Simulation summary

BEEF-vdW run on MoMn2Ga in Fm-3m (remark: doubtful) finished: D(E) averaged from about 0.2 eV below to about 0.2 eV above E_F = 0.780 states/eV per atom, avg. Fermi velocity v_F = 2.300 10⁵ m/s, spin polarization P close to the Fermi level = 4.34 %, max. atomic spin moment m_s = 2.950 μ_B
mBEEF run on AsP in #12 finished: D(E) averaged from about 0.2 eV below to about 0.2 eV above E_F = 0.136 states/eV per atom
optB88-vdW run on Zr2PtGe2 in #127, (100)-oriented surface, film thickness 13.1 Å finished: D(E) averaged from about 0.2 eV below to about 0.2 eV above E_F = 0.566 states/eV per atom
DFT-PBEsol run on palladium, (311)-oriented surface, film thickness 10.5 Å finished: D(E) averaged from about 0.2 eV below to about 0.2 eV above E_F = 2.185 states/eV per atom